First-principles data

crystal & case & functional & remark & result \\
\hline
gaseous SnCl3(OtBu) & name: (tert-butoxo)trichlorotin & G0W0@ωB97X-D3(BJ)//ωB97X-D3(BJ) & not checked against measurements & binding energy of occupied level 20 (counted from the highest, with levels of like energy grouped) 30.7 eV \\
gaseous ZnCl(Me-amd) & name: chloro(N,N'-dimethylacetamidinato)zinc & G0W0@ωB97X-D3(BJ)//ωB97X-D3(BJ) & not checked against measurements & binding energy of occupied level 20 (counted from the highest, with levels of like energy grouped) 21.5 eV; binding energy of occupied level 21 (counted from the highest, with levels of like energy grouped) 23.3 eV; binding energy of occupied level 22 (counted from the highest, with levels of like energy grouped) 23.6 eV; binding energy of occupied level 23 (counted from the highest, with levels of like energy grouped) 24.1 eV; binding energy of occupied level 24 (counted from the highest, with levels of like energy grouped) 26.8 eV; binding energy of occupied level 25 (counted from the highest, with levels of like energy grouped) 29.5 eV \\